[DFT (r2SCAN)] Ag5 Al1 Ga1 (Cmcm, No. 63): bare plasma frequency ωpl = 5.87 eV, vF,rms = 9.77 ×10⁵ m/s, product of electrical resistivity ρ and carrier mean free path λ = 14.9 ×10⁻¹⁶ Ω m², smallest intraband plasma frequency = 4.81 eV, largest principal value of ωp = 6.37 eV, product of resistivity and electron mean free path along the most favourable axis = 12.7 ×10⁻¹⁶ Ω m²
[DFT (r2SCAN)] Au6 Bi1 Ge2 (C2/m, No. 12): bare plasma frequency ωpl = 6.15 eV, vF,rms = 8.93 ×10⁵ m/s, product of electrical resistivity ρ and carrier mean free path λ = 12.4 ×10⁻¹⁶ Ω m², smallest intraband plasma frequency = 5.70 eV, largest principal value of ωp = 6.48 eV, product of resistivity and electron mean free path along the most favourable axis = 11.1 ×10⁻¹⁶ Ω m²
[DFT (r2SCAN)] Hf (P6/mmm, No. 191): bare plasma frequency ωpl = 3.54 eV, vF,rms = 4.02 ×10⁵ m/s, product of electrical resistivity ρ and carrier mean free path λ = 16.7 ×10⁻¹⁶ Ω m², smallest intraband plasma frequency = 3.40 eV, largest principal value of ωp = 3.60 eV, product of resistivity and electron mean free path along the most favourable axis = 15.9 ×10⁻¹⁶ Ω m²
[DFT (r2SCAN)] Pd2 Ti3 Zn1 (P4mm, No. 99): bare plasma frequency ωpl = 3.44 eV, vF,rms = 3.30 ×10⁵ m/s, product of electrical resistivity ρ and carrier mean free path λ = 14.4 ×10⁻¹⁶ Ω m², smallest intraband plasma frequency = 2.79 eV, largest principal value of ωp = 3.72 eV, product of resistivity and electron mean free path along the most favourable axis = 12.4 ×10⁻¹⁶ Ω m²
[DFT (r2SCAN)] CuAg4Au4 (I4/mmm): bare plasma frequency ωpl = 7.79 eV, vF,rms = 12.2 ×10⁵ m/s, product of electrical resistivity ρ and carrier mean free path λ = 10.3 ×10⁻¹⁶ Ω m², smallest intraband plasma frequency = 7.68 eV, largest principal value of ωp = 8.00 eV, product of resistivity and electron mean free path along the most favourable axis = 9.64 ×10⁻¹⁶ Ω m²
[DFT (r2SCAN)] Ac2 C1 Ge2 Sc2 (I4/mmm, No. 139): bare plasma frequency ωpl = 1.31 eV, vF,rms = 4.83 ×10⁵ m/s, product of electrical resistivity ρ and carrier mean free path λ = 147 ×10⁻¹⁶ Ω m², smallest intraband plasma frequency = 1.25 eV, largest principal value of ωp = 1.34 eV, product of resistivity and electron mean free path along the most favourable axis = 143 ×10⁻¹⁶ Ω m²
[DFT (r2SCAN)] Y3CuGe3 (C2/m): bare plasma frequency ωpl = 1.90 eV, vF,rms = 3.07 ×10⁵ m/s, product of electrical resistivity ρ and carrier mean free path λ = 46.2 ×10⁻¹⁶ Ω m², smallest intraband plasma frequency = 1.61 eV, largest principal value of ωp = 2.33 eV, product of resistivity and electron mean free path along the most favourable axis = 31.0 ×10⁻¹⁶ Ω m²
[DFT (r2SCAN)] Cu1 Ho1 P2 (P4/nmm, No. 129): bare plasma frequency ωpl = 5.34 eV, vF,rms = 10.1 ×10⁵ m/s, product of electrical resistivity ρ and carrier mean free path λ = 19.1 ×10⁻¹⁶ Ω m², smallest intraband plasma frequency = 1.25 eV, largest principal value of ωp = 6.48 eV, product of resistivity and electron mean free path along the most favourable axis = 13.0 ×10⁻¹⁶ Ω m²
[DFT (r2SCAN)] Au3 P1 Sr2 (Pmm2, No. 25): bare plasma frequency ωpl = 4.16 eV, vF,rms = 7.50 ×10⁵ m/s, product of electrical resistivity ρ and carrier mean free path λ = 22.8 ×10⁻¹⁶ Ω m², smallest intraband plasma frequency = 2.88 eV, largest principal value of ωp = 5.19 eV, product of resistivity and electron mean free path along the most favourable axis = 15.8 ×10⁻¹⁶ Ω m²
[DFT (r2SCAN)] Ti2WAl (Fm-3m): bare plasma frequency ωpl = 3.57 eV, vF,rms = 3.14 ×10⁵ m/s, product of electrical resistivity ρ and carrier mean free path λ = 13.1 ×10⁻¹⁶ Ω m²
[DFT (r2SCAN)] cubic Laves phase TaCo2: bare plasma frequency ωpl = 2.93 eV, vF,rms = 2.49 ×10⁵ m/s, product of electrical resistivity ρ and carrier mean free path λ = 16.1 ×10⁻¹⁶ Ω m², spin polarization P of the electric current = 34 %
[DFT (r2SCAN)] C2 Ti3 V1 (Imma, No. 74): bare plasma frequency ωpl = 2.94 eV, vF,rms = 2.90 ×10⁵ m/s, product of electrical resistivity ρ and carrier mean free path λ = 17.4 ×10⁻¹⁶ Ω m², smallest intraband plasma frequency = 2.82 eV, largest principal value of ωp = 3.08 eV, product of resistivity and electron mean free path along the most favourable axis = 16.4 ×10⁻¹⁶ Ω m²
[r²SCAN+rVV10] Na2 Se4 Sn1 Zr1 (P2/m, No. 10): bare plasma frequency ωpl = 0.72 eV, vF,rms = 2.40 ×10⁵ m/s, product of electrical resistivity ρ and carrier mean free path λ = 251 ×10⁻¹⁶ Ω m², smallest intraband plasma frequency = 0.33 eV, largest principal value of ωp = 0.86 eV, product of resistivity and electron mean free path along the most favourable axis = 162 ×10⁻¹⁶ Ω m²
[r²SCAN+rVV10] Au1 S2 Tl1 (P4/mbm, No. 127): bare plasma frequency ωpl = 0.47 eV, vF,rms = 2.43 ×10⁵ m/s, product of electrical resistivity ρ and carrier mean free path λ = 557 ×10⁻¹⁶ Ω m², smallest intraband plasma frequency = 0.44 eV, largest principal value of ωp = 0.52 eV, product of resistivity and electron mean free path along the most favourable axis = 473 ×10⁻¹⁶ Ω m²
[DFT (r2SCAN)] MgIr2Al (Fm-3m): bare plasma frequency ωpl = 7.46 eV, vF,rms = 11.4 ×10⁵ m/s, product of electrical resistivity ρ and carrier mean free path λ = 10.2 ×10⁻¹⁶ Ω m²
[DFT (r2SCAN)] La2 Mg1 Pd5 (I4mm, No. 107): bare plasma frequency ωpl = 3.05 eV, vF,rms = 4.10 ×10⁵ m/s, product of electrical resistivity ρ and carrier mean free path λ = 25.2 ×10⁻¹⁶ Ω m², smallest intraband plasma frequency = 2.84 eV, largest principal value of ωp = 3.15 eV, product of resistivity and electron mean free path along the most favourable axis = 23.3 ×10⁻¹⁶ Ω m²